Computed values

With ωB97M-V with measured sublimation enthalpies and rev-vdW-DF2's formation energy of the solid, we obtain for the reaction 1/2 [RhCl(CO)2]2(g) + 3/2 [Al(CH3)2Cl]2(g) + 2 H2(g) → RhAl(s) + 2 Al(CH3)Cl2(g) + 2 CO(g) + 4 CH4(g) (remark: this method missed its lab check) a heat of reaction at 298 K (ΔH) of -2.67 eV.
With ωB97M(2) with measured sublimation enthalpies and rev-vdW-DF2's formation energy of the solid, we obtain for the reaction 14 Al(CH3)2Cl(g) + TiF4(g) → Al3Ti(s) + 7 Al(CH3)Cl2(g) + 4 AlF(g) + 21 CH3(g) (remark: the same calculation in ωB97M-V missed its lab check) a heat of reaction at 298 K (ΔH) of 41.86 eV.
Calculations on the reaction Rh(EtCp)(chd)(g) + 26 H2O(g) → Rh(s) + 13 CO2(g) + 69/2 H2(g) (chd: 1,3-cyclohexadiene) with ωB97M-V with measured sublimation enthalpies (remark: this method missed its lab check) yield a heat of reaction at 298 K (ΔH) of 10.65 eV.
With CCSD(T) with measured sublimation enthalpies, we obtain for the reaction Ru(tmm)(CO)3(g) + 2 O3(g) → Ru(s) + 2 CO2(g) + 5 CO(g) + 3 H2(g) (tmm: trimethylenemethane) a heat of reaction at 298 K (ΔH) of -12.91 eV.